Calculations on HfSn3S7Se (space group R3m, rhombohedral) (-2.4% biaxial strain in the (0001) plane) with HSE yield a calculated E_g^dir of 1.471 eV, a hole eff. mass (directional harmonic avg.) of 0.765 m_0, an E_strain of 9.404 meV per atom and a mean biaxial stress (tension positive) of -2.649 GPa. Calculations on Sc4Pd2AgIn (space group R-3m, rhombohedral) (+1% biaxial strain in the (11-20) plane) with r²SCAN yield an atomic volume of 19.7 Å³/atom. With BEEF-vdW, we obtain for TiSn2SSe5 (space group P3m1, trigonal) (on the lattice of HfSn2SSe5) a hole eff. mass (directional harmonic avg.) of 0.941 m_0. Calculations on Ta3W2Ru3 (space group Imm2, orthorhombic) with r²SCAN yield a ΔE_f of -0.02 eV/atom. With HSE03, we obtain for MgLi2SiS4 (space group C2, monoclinic) (remark: doubtful: it includes the strain energy of another functional's geometry) a total-energy difference E − E(ordered I-42m) of -11.45 meV per atom. Calculations on NbW4Mo5 (space group P4/mmm) (-1% uniaxial strain along [001]) with r²SCAN (remark: doubtful) yield a density of states within about 0.2 eV of the Fermi energy of 0.569 states/eV per atom. With r²SCAN, we obtain for Sc4PtZnAlGa (space group R3m, rhombohedral) an atomic volume of 18.7 Å³/atom. Calculations on Pb3HfTi2O9 (space group Pm, monoclinic) with GGA-PBEsol (remark: doubtful) yield a hole eff. mass (directional harmonic avg.) of 0.505 m_0. Calculations on CoPtCuAl6 (space group P4mm, tetragonal) with BLYP yield a density of states within about 0.2 eV of the Fermi energy of 0.473 states/eV per atom. With GGA-PBEsol, we obtain for Mn4HgO5 (space group I4/m, tetragonal) (on the lattice of Cd4HgO5) a reflectance (589 nm) of 19.18 %, a 589 nm refractive index of 2.198, a k (589 nm) of 0.807, a 193 nm refractive index of 1.647 and a k (193 nm) of 1.342. Calculations on PbCd4Se5 (space group Imm2, orthorhombic) (-3% uniaxial strain along [001]) with GGA-PBEsol yield an atomic volume of 29.9 Å³/atom. Calculations on NbSn2Te6 (space group C2/m, monoclinic) with rVV10 yield an average of the 6 shortest interatomic distances from the Sn site of 3.070 Å.